Computed values

r2SCAN gives CaCu5-type YFe₅ a formation energy of 0.01 eV per atom.

r2SCAN predicts that Zr₂₇TiTe₂₆ in P-6m2, No. 187 (remark: the magnetic order is undecided) has a magnetic moment of 0.00 μB per atom.

r²SCAN+rVV10 gives Dy₄Ni₃Ge in Pmm2, No. 25 (remark: 4f levels left out) a theoretical band gap of 0.00 eV.

r²SCAN+rVV10 gives CaMgBi in I4/mmm an elongation of the equilibrium shape of 1, a flatness of the equilibrium shape of 1.337, a share of the equilibrium shape on its main form of face of 33 %, a mean surface energy of the equilibrium shape of 0.68 J/m², a formation energy of a 5 nm particle of -0.568 eV per atom and a sphericity of the equilibrium shape of 0.90.

HSE06 gives NaTlTe in P4/nmm, No. 129 a theoretical least direct gap of 1.77 eV and a theoretical band gap with spin-orbit coupling of 1.45 eV.

Measurements on Ca2ZnSi2O7 (P-421m) find a density of 3.4 g/cm³ (hardystonite, natural mineral, from specific gravity). r2SCAN predicts that Ca2ZnSi2O7 in P-421m has a density of 3.42 g/cm³, an energy above competing phases of 8 meV/atom and a cohesive energy of 5.90 eV/atom.

the study of a defect (r²SCAN+rVV10, against HSE06's band edges, with one trapped carrier's self-interaction removed) gives Cd-site Ag (AgCd) in Cd₄TeSe₃ in Pmm2, No. 25 a defect's formation energy in mid-gap, under the growth that favours it of 0.68 eV.

r2SCAN predicts that a (101) slab of Pb₈HfZr₄Ti₃O₂₄ in I4mm, No. 107 (remark: perhaps lowered by a distortion) has a surface energy of 0.99 J/m².

r2SCAN gives FeIr₄ in I4/m, No. 87 a volume of 13.8 Å³ per atom.

HSE06 predicts that K₂PbTe₂ in Cmc2₁, No. 36 has a theoretical least direct gap of 1.70 eV.

r²SCAN+rVV10 gives a (11-21) slab of CaAl₅ in P6/mmm, No. 191 a surface energy of 0.96 J/m².

r²SCANh gives GaSi₃C₃N in Pm, No. 6 a formation energy of -0.42 eV per atom.

r²SCAN+rVV10 gives the (111) surface of Th2PdSi3 in Fmmm a work function of 3.81 eV.

r2SCAN predicts that W₁₃Mo₃ in Amm2, No. 38 has a density of 17.52 g/cm³, an energy above competing phases of 3 meV/atom, a cohesive energy of 7.53 eV/atom and a states at Fermi level of 0.38 per eV per atom.

an optimally tuned hybrid (PBE-based) gives YScN₂ in R-3m, No. 166 a tuned share of exact exchange at short range of 14.9 % and a spread of the Wannier function that it's tuned on of 1.97 Å².

HSE06 predicts that AgP₂ in P2₁/c, No. 14 has a theoretical band gap of 1.24 eV.

HSE06 gives NdSbO4 in P21/c (remark: 4f levels left out) a theoretical least direct gap of 4.31 eV and a theoretical band gap with spin-orbit coupling of 4.27 eV.

LDA predicts that MgTiRh in P4/nmm, No. 129 (compare: mixture) has a volume in LDA of 15.48 Å³ per atom and a formation energy in LDA of -0.576 eV per atom.

r²SCANh gives Sr₈Pt₇SnTe₈O₄₈ in P312, No. 149 a volume of 14.1 Å³ per atom.

r²SCAN (on a learned potential's structures, which DFT didn't relax again where its forces were small, with any size correction from that potential's own relaxations) predicts that ZnAl₂O₄ spinel has a migration barrier for interstitial H along the easiest path of 0.37 eV.

r²SCAN+rVV10 predicts that Bi₈FeSb₃S₁₆Br₄ in P-1, No. 2 has a density of 6.29 g/cm³, an energy above competing phases of 39 meV/atom and a cohesive energy of 3.24 eV/atom.

r2SCAN gives La₃SnN₂ in Pmmn, No. 59 a magnetic moment of 0.00 μB per atom.

r2SCAN gives GdTaGe in P4/nmm, No. 129 a formation energy of -0.68 eV per atom.

r2SCAN predicts that a (010) slab of Mg₃RhSn in Cmcm, No. 63 has a surface energy of 0.94 J/m².